Simulation summary

According to r2SCAN+D3(BJ), the (010) surface of Au2ZnAl2 (Pmmn) (4.3 Å film) has a work function of 4.5 eV.

At the DFT-r2SCAN level, Fe substituting for Mn in MnCuZn6 (P4/mmm) (1 in 4) shows an a-axis lattice constant of 3.908 angstrom, a c-axis lattice parameter of 7.030 angstrom, an average bond length at the dopant site (12 nearest neighbors) of 2.670 angstrom and a volume change per atom of -0.759 %.

Experiment gives FeAl3 (C2/m) a formation enthalpy of -0.271 eV/atom (298 K). According to DFT-HSE06, iron trialuminide (P42/mnm, #136) (remark: doubtful: it includes the strain energy of another functional's geometry) has a formation enthalpy of -0.1 eV/atom.

At the DFT-HSE06 level, a neutral V_{Te} center (next to 4 Cd) in Hg2Cd3Se2Te3 (Cm, #8) (30-site supercell, all Δμ = 0 relative to the elemental phases) (remark: doubtful: it includes the strain energy of another functional's geometry) shows an E_form of 2.9 eV.

According to DFT-r2SCAN, Ga2SiSe(110) (I-42d, #122) (4.0 Å slab) has an E_vac − E_VBM of 5.5 eV.

At the r2SCAN+SOC level, In6La5Sr (Immm, #71) shows a DOS within ~0.4 eV of EF of 0.641 states/eV per atom.

According to r2SCAN+D3(BJ), a Zr_{Sc} center (site 2 of 2) in SnCdSc2O6 (R3, #146) (sublattice concentration 1/8) has a substitution energy E_sub of 1.5 eV.

At the DFT-HSE06 level, a neutral V_{La} center in AlRh3La2 (R-3m, #166) (cell size N_atoms = 24) shows a DOS within ~0.4 eV of EF of 0.349 states/eV per atom.

At the BEEF-vdW level, HfZrB4 (P6/mmm) (remark: doubtful: it includes the strain energy of another functional's geometry) shows a formation enthalpy of -1.0 eV/atom.

According to r2SCAN+D3(BJ)-ATM, a F_{S} center (next to 1 Mo and 2 Nb) in ReMo2NbS8 (Pmm2, #25) (sublattice concentration 1/16) has a substitution energy E_sub of -2.1 eV.

At the DFT-r2SCAN level, wolframite-type scandium tantalate(110) (P2/c, #13) (11.0 Å slab) shows an E_vac − E_VBM of 6.7 eV.

According to PET-OMat-S (machine-learned potential), a neutral S vacancy in MgSc4C2S (P-6m2) (32-atom cell, from the pure elements) has an E_form of 3.8 eV.

At the r2SCAN-L level, a Bi_{Te} center (site 1 of 3) in Ga8Te3Se4S (P1, #1) (sublattice concentration 1/6) (remark: doubtful: it includes the strain energy of another functional's geometry) shows a substitution energy E_sub of 1.4 eV.

According to r2SCAN+SOC, Sn2Ru(100) (I4/mcm, #140) (12.7 Å slab) has a work function of 4.4 eV.

At the DFT-HSE06 level, a neutral V_{Cu} center in CuY2Ca (P4/mmm, #123) (32-site supercell, all Δμ = 0 relative to the elemental phases) (remark: doubtful: it includes the strain energy of another functional's geometry) shows an E_form of 1.3 eV.

At the DFT-r2SCAN level, Ni3Ca5SrSi9 (Amm2, #38) shows a formation enthalpy of -0.5 eV/atom.

According to DFT-r2SCAN, a neutral Ir_{Hf} center in Ir3HfB4 (P63/m, #176) (cell size N_atoms = 32) has a DOS within ~0.4 eV of EF of 0.242 states/eV per atom.

At the DFT-HSE06 level, a Hf_{Nb} center in NbScMg2O6 (R3, #146) (sublattice concentration 1/4) shows a calculated largest Eg near the Fermi energy of 4.821 eV, a calculated electronic gap between occupied and empty levels of 0.309 eV, a net spin magnetic moment per cell of 1 μ_B and a maximum spin magnetic moment on a single atom of 0.266 μ_B.

At the WC level, In2ZnPdIr2Ti2Hf (Amm2, #38) (remark: doubtful: it includes the strain energy of another functional's geometry) shows a formation energy referenced to the Amm2 phases of Ti3Ir2PdZnIn2 and Hf3Ir2PdZnIn2 of 11.16 meV per atom.

According to MS1, a Pb_{Sn} center in a sheet of PtSnHfSe6 (sublattice concentration 1/4) has an electron affinity of 5.3 eV.

At the DD-RSH-CAM level, Zn4HfSnO8 (P2/m) shows a calculated largest Eg near the Fermi energy of 4.866 eV and a calculated electronic gap between occupied and empty levels of 4.866 eV.

According to DFT-HSE06, a Cu_{Mg} center (next to 1 S and 3 Se) in Cd3Mg2S2Se3 (Cm, #8) (sublattice concentration 1/6) has a calculated largest Eg near the Fermi energy of 1.160 eV, a calculated electronic gap between occupied and empty levels of 0.755 eV, a net spin magnetic moment per cell of 1 μ_B and a maximum spin magnetic moment on a single atom of 0.485 μ_B.

At the BEEF-vdW level, ScZnIn2 (Cmcm) shows a DOS within ~0.4 eV of EF of 0.454 states/eV per atom.

At the DFT-PBEsol level, the (101) surface of Sc5MnCu4 (P4/mmm) (12.5 Å film) shows a DOS within ~0.2 eV of EF of 0.913 states/eV per atom, a spin polarization around the Fermi energy of -11.25 % and a maximum spin magnetic moment on a single atom of 2.487 μ_B.

At the PET-OMat-S (machine-learned potential) level, Sc4CS3 (I4/mmm, #139) shows a volume per atom of 17 Å³/atom.

According to SOGGA, Ni4MgP2(11-20) (R-3m, #166) (7.5 Å slab) has a work function of 4.4 eV.

At the DFT (LDA) level, RhCr8 (I4/mmm, #139) shows a DOS within ~0.2 eV of EF of 1.091 states/eV per atom.

At the vdW-DF level, a Mn_{Ni} center in IrNiCuS4 (Imma, #74) (sublattice concentration 1/4) shows a DOS within ~0.4 eV of EF of 0.513 states/eV per atom, a spin polarization around the Fermi energy of 2.39 %, a net spin magnetic moment per cell of 2.871 μ_B and a maximum spin magnetic moment on a single atom of 3.143 μ_B.

According to DFT-HSE06, a neutral V_{Pd} center in CuPdMgO4 (Imma, #74) (cell size N_atoms = 28) has a calculated largest Eg near the Fermi energy of 1.292 eV, a calculated electronic gap between occupied and empty levels of 1.292 eV, a net spin magnetic moment per cell of 8 μ_B and a maximum spin magnetic moment on a single atom of 1.000 μ_B.

At the vdW-DF-cx level, a neutral V_{Mg} center (next to 1 S and 3 Te) in Mg2STe (R3m, #160) (cell size N_atoms = 64) (remark: doubtful: the moment doesn't fit the electron count, so bands are partly filled on this k-mesh) shows a calculated largest Eg near the Fermi energy of 1.281 eV and a calculated electronic gap between occupied and empty levels of 0.029 eV.

At the DFT-r2SCAN level, Zn5Ir6Ge(010) (Cmmm, #65) (12.7 Å slab) shows a DOS within ~0.2 eV of EF of 0.486 states/eV per atom.

At the vdW-DF-cx level, a neutral Vac_{Se} center (3-fold site) in V2PdS2Se4 (C2/m, #12) (cell size N_atoms = 27) shows a DOS within ~0.4 eV of EF of 0.428 states/eV per atom, a spin polarization around the Fermi energy of 9.39 %, a net spin magnetic moment per cell of 1.448 μ_B and a maximum spin magnetic moment on a single atom of 0.569 μ_B.